Simulation summary

a-InGaZnO4 at a low density of 5.53 g/cm³, O atom (neighbours Ga at 1.82 Å (which has 4 O), Zn at 1.99 Å (4 O), In at 2.09 Å (5 O)), quenched sample no. 3, free of defects, convolved with a 1 eV broadening function, energies calibrated on the observed peak of ZnO by r2SCAN with a full core hole (remark: such values missed their lab check; a learned potential made the glass) => photon energy at which the O K-edge absorption cross section first reaches 0.25 Mb 532.29 eV, absorption-weighted mean photon energy ⟨E⟩ at the O K edge from 528 to 548 eV 538.49 eV, energy position of peak 1 of 2 in the O K-edge X-ray absorption near-edge structure 534.9 eV, energy position of oxygen K-edge XANES peak 2 of 2 544.3 eV